## RhSi (Pnma), dissolved In, chemical-potential range limited by precipitation of the pure elements or by vacancies forming spontaneously, without other compounds as competing phases
PBEsol on r²SCAN geometries results
remark: the same calculation in r2SCAN missed its lab check
equilibrium activation energy of diffusion by Si vacancies, from its most stable site (Rh-rich): 2.47 eV
equilibrium activation energy of diffusion by Si vacancies, from its most stable site (Si-rich): 4.96 eV